| compound | symmetry | case | functional | net magnetization [μB per atom] |
|---|---|---|---|---|
| CeCoSi (cerium cobalt silicide) | #129 | uniaxially strained by +1.5% along [001], zero transverse strain | PBEsol | 0.40 |